Calculated properties

- amorphous InGaZnO4 cooled from the melt at 3 K/ps, O atom (bonded to 2 In and 1 Ga at 1.80 to 2.16 Å), quenched sample no. 7, free of defects: r2SCAN with semicore states (remark: such values missed their lab check; a learned potential made the glass) electric quadrupole coupling constant C_Q of the O-17 nucleus 5.18 MHz
- amorphous oxide with a metal composition of In:Ga:Zn = 2:2:1, O atom (bonded to 1 In, 1 Ga and 1 Zn; 3.74 Å from the defect) at interstitial H (charge -1; as a hydroxyl; nearest metals In at 2.6 Å, In at 2.6 Å, In at 2.8 Å, Zn at 3.1 Å and In at 3.2 Å): LAK on r2SCAN geometries (remark: such values missed their lab check; a learned potential made the glass; metals trap two of the electrons, and in HSE06 such forms are almost never as stable as charge +1; includes a lasting rearrangement of the glass) electric quadrupole coupling constant C_Q of the O-17 nucleus 4.91 MHz